r2SCAN+U predicts that monoclinic MnCoO₃ (C2/m) has an average Bader volume of Co of 9.2 Å³, an average Bader volume of Mn of 6.8 Å³ and an average Bader volume of O of 11.4 Å³. r2SCAN meta-GGA predicts that La5Si2C2 (Pbam) has an average QTAIM charge of La of 1.29 e, an average QTAIM charge of Si of -1.92 e and an average QTAIM charge of C of -1.30 e.